First-principles data

| compound | symmetry | system | functional | remark | result | expt. |
|---|---|---|---|---|---|---|
| Ag2Li3Zn4(01-12) surface | P-3m1 | - | r2SCAN meta-GGA | - | surface energy per unit area 0.91 J/m^2 | - |
| LiPtS2Sb | Pca2_1 | - | r2SCAN+rVV10 | - | magnetization M 0.00 μB/atom | - |
| Cu8GeS12Zn3 | Cm | - | r2SCAN meta-GGA | - | average volume per atom 18.1 Å³ per atom | - |
| delafossite CuGaO2 | R-3m | temperature: 300 | HSE06 hybrid DFT | - | lattice contribution to the thermal conductivity at room temperature, maximum over all directions (Boltzmann transport, HSE06) 44.38 W m⁻¹ K⁻¹; directionally averaged lattice thermal conductivity κ_L of the isotopically pure crystal at room temperature from the HSE06 phonon BTE 31.46 W m⁻¹ K⁻¹; 4-phonon scattering normalised by total scattering for heat-transporting modes at room temperature (phonon Boltzmann equation, HSE06 hybrid DFT) 9.1 %; phonon mean free path at which the normalized cumulative κ_L reaches 0.5 (BTE with HSE06, T = 300 K) 140.9 nm; κ_L along a at room temperature (HSE06, BTE) 24.20 W m⁻¹ K⁻¹; bb component of the lattice thermal conductivity tensor at room temperature (BTE with HSE06 force constants) 24.20 W m⁻¹ K⁻¹ | - |
| LiBe4 | I4/m | - | r2SCAN meta-GGA | - | E_form 0.10 eV per atom | - |
| GeSi7O16 | P3121 | - | r2SCAN meta-GGA | - | phonon mean free path at which the normalized cumulative κ_L reaches 0.5 (BTE with r2SCAN, T = 300 K) 17.3 nm; κ_L (avg., isotopically pure, 300 K, r2SCAN-BTE) 3.68 W m⁻¹ K⁻¹; four-phonon scattering fraction for heat-carrying modes at room temperature from the Boltzmann transport equation with r2SCAN 34.0 % | - |
| Li5O5Ta(010) surface | C2/m | - | r2SCAN meta-GGA | - | ionization potential 5.72 eV | - |
| As2Cs4GaK3 | C2/m | wavelength: 555, thickness: 200 | r2SCAN, for the best-conducting or the mean polarisation | - | energy ħω_pl of the lowest plasma resonance (highest-conductivity or mean polarisation) 1.70 eV | - |
| Al4Fe2Si2Sr | P4/mmm | - | r2SCAN meta-GGA | - | E_form -0.23 eV per atom | - |
| Na9O18RhSi6(10-11) surface | R3 | differently terminated | r2SCAN+rVV10 | perhaps lowered by a distortion | surface energy per unit area 1.16 J/m^2 | - |
| BaPbLa2Ga2O8 | P21 | (10-2) surface | r2SCAN meta-GGA | - | surface energy per unit area 0.93 J/m^2 | - |
| As3Mg3Y(11-23) surface | R-3 | - | r2SCAN meta-GGA | - | surface energy per unit area 0.62 J/m^2 | - |
| scandia | Pna2_1 | - | r2SCAN meta-GGA | - | minimum principal converse piezoelectric coefficient d with the field along the polar axis -17.1 pC/N; maximum thickness-shear mode (TSM) coupling k² 11.7 %; max. clamped-film piezoelectric constant e31,f 1.57 C/m²; maximum energy harvesting figure of merit e31,f²/ε 14.6 GPa | - |
| MoON | P-6m2 | - | r2SCAN meta-GGA | - | density ρ 5.61 g/cm3; energy above the lowest-energy combination of other phases 186 meV/atom; cohesive energy 5.51 eV per atom; density of states at the Fermi level 0.37 per eV per atom | - |
| gadolinium titanate pyrochlore | - | - | HSE06, on the structure from r2SCAN, of the electrons alone, at long wavelengths | - | birefringence Δn calculated with HSE06 0.000; HSE06 refractive index 2.233 | Gd2Ti2O7 (Fd-3m): refractive index = 2.34 (film, approximate) |
| Al3B4LaO12 | R32 | - | HSE06 hybrid DFT | - | E_form -2.94 eV per atom | - |
| Cu5CdSn2Te4Se4 | P-42m | - | DFT (PBEsol) | - | bulk modulus B_0 60 GPa | - |
| Co3Sn2V2 | P-4m2 | - | r2SCAN meta-GGA | - | density ρ 8.43 g/cm3; energy above the lowest-energy combination of other phases 60 meV/atom; cohesive energy 4.32 eV per atom; density of states at the Fermi level 0.60 per eV per atom | - |
| AgLaTe2 | P2_1/c | temperature: 300 | Boltzmann equation in PET-MAD, on a structure that the potential relaxed and DFT didn't | - | coherence fraction κ_C/κ_L at room temperature (MLIP, BTE) 16.02 %; proportion of heat-carrying phonon scattering due to 4-phonon interactions at room temperature (Peierls-Boltzmann equation, machine-learning force field) 8.4 %; cutoff MFP giving half of the total lattice thermal conductivity at room temperature by the BTE with a machine-learned force field 24.7 nm; a-axis lattice thermal conductivity at room temperature (BTE, machine-learned potential) 0.86 W m⁻¹ K⁻¹; MLIP-BTE κ_l ∥ b at room temperature 1.14 W m⁻¹ K⁻¹; κ_L,c(300 K) from MLIP + phonon BTE 1.12 W m⁻¹ K⁻¹ | - |
| Bi2Ca6Si | P2_1/c | - | HSE06 hybrid DFT | - | calculated VBM–CBM gap 0.54 eV | - |
| Ca10Cr4O25P2 | P1 | - | r2SCAN+U | the magnetic order is undecided | largest atom-resolved magnetic moment 0.78 μ_B; μ_0M_s 0.09 T; energy of the lowest non-ferromagnetic order relative to the ferromagnetic state 0.0 meV per magnetic atom | - |
| Sc7B8O3 | R-3m | (0001) surface | r2SCAN meta-GGA | - | surface energy per unit area 1.97 J/m^2 | - |
| AsGaSeSi | C2/m | - | HSE06 hybrid DFT | - | calculated lowest direct bandgap 1.81 eV | - |
| BOs3Pa | P6_3/mmc | - | r2SCAN+rVV10 | - | E_form -0.33 eV per atom | - |
| In2Mo3N6Zn | R3m | - | r2SCAN+rVV10, for the best-conducting or the mean polarisation | above a zero of ε1 at 1.20 eV that is too damped to count | energy ħω_pl of the lowest plasma resonance (highest-conductivity or mean polarisation) 13.05 eV | - |
| tantalum phosphide(11-20) surface | P-6m2 | - | r2SCAN meta-GGA | - | surface energy per unit area 2.72 J/m^2 | - |
| ditantalum nitride(20-21) surface | P-31m | - | r2SCAN meta-GGA | - | work function φ 3.64 eV | - |
| AlPSi2 | R3m | - | DFT (PBEsol) | - | E_form -0.22 eV per atom | - |
| Ag2BeSiO4 | C2221 | - | r2SCAN meta-GGA | - | average volume per atom 11.3 Å³ per atom | - |
| HfN6Ti5 | C2/m | - | r2SCAN meta-GGA | - | magnetization M 0.00 μB/atom | - |
| BrCl3In3 | Pm-3m | - | r2SCAN+rVV10 | - | degree of current spin polarization (negative when minority-spin dominated) 0.00 %; root-mean-square Fermi speed ⟨v_F²⟩^(1/2) 6.03 10⁵ m/s; lowest intraband plasma frequency over all polarization directions 3.33 eV; ρλ product 27.4 10⁻¹⁶ Ω m²; ρλ figure of merit along the optimum axis 27.4 10⁻¹⁶ Ω m²; highest ρλ among the transport axes 27.4 10⁻¹⁶ Ω m² | - |
| Cu2V2O7 | Pnma | temperature: 300 | Boltzmann equation in r2SCAN+U | - | r2SCAN+U average phonon linewidth-to-frequency ratio at room temperature 4.9 %; r2SCAN+U coherence fraction κ_C/(κ_P + κ_C) at room temperature 34 % | - |